Calculated properties

## AlN(0001) fully covered by NH2 and NH3 in a 3:1 ratio, one per top Al site, reaction N-H* + MoCp2H2 → N-MoH(C5H5)2* + H2 (MoCp2H2 = bis(cyclopentadienyl)dihydridomolybdenum), 1.00 nm² periodic slab model
rev-vdW-DF2//r²SCAN+rVV10 results
remark: r2SCAN+rVV10 missed its lab check on barriers; a higher saddle may lie on the way; the polar slab has an unscreened field
activation barrier from the adsorbed state: 3.57 eV
TS energy relative to separated reactants: 2.97 eV

## mono-H-terminated Si(111), one H per top-layer Si, etch step (*Si)3SiH + HF(g) → (*Si)2SiHF + *SiH (HF breaking the Si-Si back bond), in-plane supercell area: 1.15 nm2
ωB97M-V//r²SCAN+rVV10 results
remark: r2SCAN+rVV10 missed its lab check on barriers
activation energy from the adsorbed state: 2.06 eV
TS energy relative to separated reactants: 1.95 eV
activation barrier in the reverse direction: 2.28 eV

## bare TiN(100) surface, reaction [C2H2N3]* + MoCl5 → Cl* + [C2H2N3]MoCl4* at a full inhibitor layer of 1,2,4-triazole (bound by triazole → C2H2N3* + ½ H2; 5.6 per nm²), 1.78 nm² periodic slab model
optB88-vdW//r²SCAN+rVV10 results
remark: not checked against measurements; from a constrained structure, not a true saddle; its electronic state is in doubt
activation barrier from the adsorbed state: 4.98 eV

## pristine W(110), reaction Si(nPr)Cl3 → SiC3H7* + Cl* + Cl* + Cl* (Si(nPr)Cl3 = trichloro(propyl)silane), 1.13 nm² periodic slab model
RPBE//r²SCAN+rVV10 results
remark: r2SCAN+rVV10 missed its lab check on barriers; a higher saddle may lie on the way; an approximate top, which may be no true saddle
activation barrier from the adsorbed state: 0.54 eV
TS energy relative to separated reactants: 1.07 eV

## aminated m-HfO2(001) (3.8 bridging NH2/nm², 3.8 bridging OH/nm²), etch step *Hf + *OH + HCl(g) + H2O(g) → *Hf-Cl + H2O(g) + H2O(g) (HCl turning OH into H2O, with H2O as the proton's relay), in-plane supercell area: 1.06 nm2
r²SCAN+rVV10 results
remark: not checked against measurements; a barrierless path may exist; the surface is metastable, as it has a lower form
activation energy from the adsorbed state: 0.01 eV
TS energy relative to separated reactants: -0.87 eV

## Si0.5Ge0.5(100)-(2×1), with one H on each dimer atom, etch step (*Ge)(*GeH)(*Si)SiH + HF(g) → (*Ge)(*GeH)SiHF + *SiH (HF breaking the Si-Si back bond), at the Si that starts bonded to H at 1.49, Si at 2.36, Ge at 2.40 and Ge at 2.45 Å, whose 2.36 Å bond breaks, 1.22 nm² cell
r²SCAN+rVV10 results
remark: this method missed its lab check on barriers; one random arrangement of the alloy
activation energy from the adsorbed state: 1.61 eV
barrier height relative to the separated reactants: 1.37 eV
backward activation energy E_a,b: 1.99 eV
overall reaction barrier, taken as the greatest climb from any state to one after it: 1.61 eV

## β-Si3N4(0001) with 6.0 OH and 6.0 NH per nm², carrying the product of O-H* + MoOF4 → O-MoOF3* + HF, reaction MoOF3* + H2 → MoHF3(OH)*, 1.50 nm² periodic slab model
HSE06-D3(BJ)//r²SCAN+rVV10 results
remark: not checked against measurements; the precursor's own reaction is doubtful; the slab has a lower form
activation barrier from the adsorbed state: 2.37 eV
TS energy relative to separated reactants: 2.25 eV
ΔE_r for forming the adsorbed products from the non-interacting reactants, with the surface annealed: 1.10 eV

## α-cristobalite SiO2(101) with 4.9 single silanols per nm², reaction O-H* + YCp3 → O-Y(C5H5)2* + CpH (first ligand exchange), 1.63 nm² cell
rev-vdW-DF2//r²SCAN+rVV10 results
remark: r2SCAN+rVV10 missed its lab check on barriers
activation energy from the adsorbed state: 0.59 eV
transition state energy with respect to the isolated reactants: -0.70 eV
reverse reaction barrier relative to the adsorbed product state: 0.64 eV
effective energy barrier including the desorption step (largest climb from any state to any later state): 0.66 eV